DFT results

Compound  Space group  Case  Theory  Remark  Result
V8Mo  I4/mmm  -  DFT-PBEsol  -  elastic stiffness coefficient c33 327.7 GPa; elastic stiffness coefficient c44 26.22 GPa; Hill-averaged Poisson ratio 0.398; aggregate compressional wave velocity VP 6.141 km/s; vt (polycrystal) 2.530 km/s; elastic Debye temperature θD 360.9 K
Fe7Si  I4/mmm  (1 0 0) surface, 7.9 Å thick  HISS  doubtful: it includes the strain energy of another functional's geometry  γ_surf 1.86 J m-2
Sc4NiCu3  P4/mmm  (110) surface, 6.7 Å film  DFT-r2SCAN  -  D(E) averaged from about 0.2 eV below to about 0.2 eV above EF 0.832 states/eV per atom
AuNiBi  F-43m  Zn substituting for Ni, 1 in 8  DFT-PBEsol  -  ΔE_sub 0.05 eV
W2Mo3S9Se  Cm  two-dimensional crystal, 1-layer slab  TASK  doubtful  ionisation energy 5.77 eV
La2Ce4CoSn2  Amm2  -  DFT-PBEsol  -  mean atomic volume 26.1 Å^3/atom
CaMnSb2  P4/nmm  (1 0 0) surface, 6.4 Å thick  DFT-PBEsol  not the ground state  γ_surf 0.79 J m-2
CrRh2  P6_3/mmc  (0001) surface, 6.4 Å thick  DFT-r2SCAN  doubtful  workfunction 4.67 eV
Pb4SnSe5  Immm  (1 0 0) surface, 8.6 Å thick  AM05  -  ionisation energy 4.41 eV
TaCoSi  F-43m  -  DFT-HSE06  -  theoretical maximum gap around the Fermi energy 1.841 eV; theoretical gap between the highest occupied and lowest unoccupied levels 1.841 eV
Cd5Zn2S7  P1  mercury-on-cadmium substitution (site 5 of 5), 1 out of 10  WC  doubtful: it includes the strain energy of another functional's geometry  ΔE_sub 0.87 eV
ilmenite-type zinc metastannate  -  vanadium-on-zinc substitution, 25% V doping  TASK  -  net spin magnetization integrated over the cell 2.952 Bohr magnetons; largest single-site spin moment (m_max) 2.674 Bohr magnetons
SrAg2GeS4  I222  -  DFT-PBEsol  doubtful: the gap is so narrow that the bands may be inverted  hole eff. mass (directional harmonic avg.) 0.373 m0
ZrInSn  Cmcm  (001) surface, 10.4 Å film  DFT-PBEsol  -  workfunction 4.12 eV
lautite (CuAsS)  -  phosphorus-on-arsenic substitution, 1 out of 16  DFT-HSE06  -  D(E) averaged from about 0.4 eV below to about 0.4 eV above EF 0.016 states/eV per atom
CoMoP2  P6_3/mmc  (11-20) surface, 8.2 Å thick  PET-OMat-S (machine-learned potential)  -  γ_surf 1.92 J m-2